First-principles data

## regular C-C bond with added H and OH near the interface of SiO2 on the polar faces of 4H-SiC (model 4), 1.1 Å into the 4H-SiC from interface 1, the Si face, (0001), of 4H-SiC against SiO2
TASK results
remark: one site in one model; a lower structure may be missing; the defect moves or rebonds away from this site; its depth differs with its charge; the same calculation in HSE06 missed its lab check
thermodynamic transition level ε(+1/0) relative to the 4H-SiC valence band maximum: 0.69 eV